Calculated properties

We ran DD-PBE0 on H$_{2}$ as a molecular interstitial in an amorphous Ga$_{2}$O$_{3}$ matrix (remark: a learned potential made the glass; not checked against measurements) and found that its SD across sites bordering voids of the minimum one-step dissociation barrier of H$_{2}$ to M–H and OH (charge state 0) is 0.34 eV and its scatter (one standard deviation) among sites beside voids of the barrier for the easiest single jump of H$_{2}$ to another position in charge state 0 is 0.21 eV.
We ran RPBE//rev-vdW-DF2 on CH$_{3}$CH$_{2}$CH$_{2}$CH$_{2}$(ads) → CH$_{3}$CH$_{2}$CH$_{2}$CH(ads) + H(ads) on the Pt(111) surface (remark: not checked against measurements) and found that its reaction energy relative to isolated adsorbed species, without coadsorbate interactions is 0.07 eV.
We ran HSE06 ΔSCF on r²SCAN geometries on Au substituting for Hf (Au$_{\mathrm{Hf}}$) in baddeleyite-type HfO$_{2}$ (charge -1, atom: Au with 4 O at 1.96 to 2.03 Å, part of the defect) (remark: such values missed their lab check, which had only other elements; the frozen core may make Au's shifts too large) and found that its Au 4f XPS chemical shift vs. Au on the Hf site (q = -3) is 3.15 eV.
When N substituting for O (N$_{\mathrm{O}}$) in rock-salt MgO (q = +2, S = 1/2, approximately C_2v symmetry) is calculated with PBEsol on HSE06 geometries (remark: this charge is never the stable one), the total net spin on magnesium atoms is 0.05 electrons, the total net spin on nitrogen atoms is 0.64 electrons and the total net spin on oxygen atoms is 0.31 electrons.
When the reaction O-H* + Ru(cymene)(chd) → O-Ru(chd)(cymene·H)* (Ru(cymene)(chd) = (1,3-cyclohexadiene)(p-cymene)ruthenium) on non-crystalline SiO$_{2}$ with 4.1 surface OH groups per square nanometer (1.45 nm² surface unit cell) is calculated with rev-vdW-DF2//r²SCAN+rVV10 (remark: r2SCAN+rVV10 missed its lab check on barriers; a lower path may exist; one patch of a glass that a learned potential made; the reference surface relaxed to a lower form; the slab has a lower form), the transition-state energy referenced to the reactants at infinite separation is 0.26 eV.
When Mn substituting for Zn (Mn$_{\mathrm{Zn}}$) in wurtzite ZnO (space group P6$_{3}$mc, no. 186) (charge +1, spin 2, about Cs symmetry, nucleus: Zn with 4 O at 1.95 to 2.00 Å, 3.32 Å from the atom with the most spin, mean of 2 alike) is calculated with HSE06 (remark: the isotropic part lacks core polarization), the isotropic hyperfine coupling constant of ⁶⁷Zn is 1.84 MHz and the axial component (A∥ − A$_{iso}$)/2 of the ⁶⁷Zn hyperfine tensor is 0.21 MHz.
We ran transition-state theory on r²SCAN+rVV10 (no better than guessing on published processes) on the initial uptake of MoCl5 after the inhibitor (dimethylamino)trimethylsilane (100 Pa; a full layer wherever it stays) on TiN(111) with a full O layer on the sites of the next N layer and one third of the O terminated by H, versus amorphous SiO$_{2}$ (4.1 OH/nm²) (at 10 Pa precursor) (remark: this method missed its lab check on sticking probabilities; first steps on ideal surfaces, not a film's selectivity; one patch of a glass that a learned potential made; the slab has a lower form; this approach missed its lab check on selectivity; uptake on oxidised TiN is rough) and found that its log10(rate on oxidised TiN / rate on SiO$_{2}$) at 250 °C is 16.2.
We ran rev-vdW-DF2 on F_Ni in NiSi$_{2}$(111) (Si-terminated, site depth 3.8 Å) (structural relaxation displaces fluorine from the site) (remark: this method missed its lab check on pure metals) and found that its ΔE$_{sub}$ for μ(F) = E(HF gas) − ½ E(H$_{2}$ gas) and μ(Ni) = E(FM solid Ni) is 3.10 eV.
When the hydrogen–manganese neutral-atom pair in isolation (lowest-lying state found, central collision (b = 0), energy in the centre-of-mass frame) is calculated with scalar-relativistic LDA (remark: not checked against measurements), the r$_{min}$(E = 1000 eV) is 0.1501 Å and the r$_{min}$(E = 3000 eV) is 0.0733 Å.
When the gas-phase dissociation SeCl(NCO) → Se(NCO) + Cl is calculated with B2GP-PLYP-D3(BJ)//ωB97X-D3(BJ) (remark: not checked against measurements), the bond dissociation energy at 0 K is 2.41 eV.
When zirconium-doped zinc blende GaN, 6.25% of cation sites, with vacancy compensation on 2.08% of cation sites (zero stress, one Ga$_{44}$Zr$_{3}$N$_{48}$ special quasirandom structure (SQS)) is calculated with r²SCAN+rVV10 (remark: not checked against measurements), the ΔE vs. wurtzite (B4) is 23.0 meV per formula unit.
When the reaction Ta(NtBu)(NMe2)3 → Ta(NtBu)(NMe2)2* + NMe2* (Ta(NtBu)(NMe2)3 = (tert-butylimido)tris(dimethylamido)tantalum) at a full inhibitor layer of (dimethylamino)trimethylsilane (bound by SiMe3(NMe2) → SiC5H14N* + ½ H2; 2.0 per nm²) on bare W(110) (1.48 nm² cell, gas at 10 Pa) is calculated with transition-state theory on optB88-vdW//r²SCAN+rVV10 (remark: not checked against measurements; the inhibitors move aside, over an unknown barrier; the product can fall back, so it assumes a further step that takes 1 s; with estimated vibrations), the log10 of the site-normalised net rate (s⁻¹) at 150 °C, parallel reactions not considered is -34.6, the log10 of the site-normalised net rate (s⁻¹) at 250 °C, parallel reactions not considered is -31.7 and the log10 of the site-normalised net rate (s⁻¹) at 350 °C, parallel reactions not considered is -29.6.
We ran RPBE//r²SCAN+rVV10 on the reaction Br(g) → Br(surface) on initially clean Si(100)-p(2×2) with buckled dimers after adsorption of 5.1 Br atoms per nm² (surface unit cell of 1.18 nm²) (remark: r2SCAN+rVV10 missed its lab check on metals) and found that its average reaction energy from zero to this coverage is -3.07 eV.
When the gas-phase dissociative electron attachment e⁻ + AlH(NMe2) → AlH + NMe2⁻ is calculated with PBE0-D3(BJ)//ωB97X-D3(BJ) (remark: not checked against measurements), the thermodynamic threshold (T = 0 K) is 2.12 eV.
We ran HSE06 on a vacancy–N defect pair (V$_{\mathrm{O}}$–N$_{\mathrm{O}}$) in θ-Al$_{2}$O$_{3}$ (most stable geometry for each charge state) (remark: not checked against measurements) and found that its Ω$_{rel}$ for q = -1 with E$_{F}$ at the valence-band maximum is 1.6 Å3, its ΔV$_{rel}$ (q = -1, E$_{F}$ = E$_{C}$) is -5.7 Å3, its dΔE_f/dε for (001) in-plane biaxial strain (positive in tension), q = -1, ε$_{F}$ = 0 at the VBM is -17 meV/% and its strain sensitivity of the charged-state formation energy at the VBM, q = -1, uniaxial tensile stress along [100], signed per unit tensile strain is -47 meV/%.
When a Si atom (in C4H13NSi2; bonded to N and C, and to 3 Rh of the surface) of reacted SiMe3(NHSiMe3) (split into C4H13NSi2 (on Rh) and 2 × CH3 (on Rh)) on bare Rh(111) (coverage 1.01 per nm²) is calculated with PBEsol ΔSCF on r²SCAN+rVV10 geometries (remark: its lab check passed, but had no case like this; other products may be lower), the binding energy of the Si 2p3/2 photoemission line (zero at the Fermi level, calibrated using one measured line) is 100.08 eV.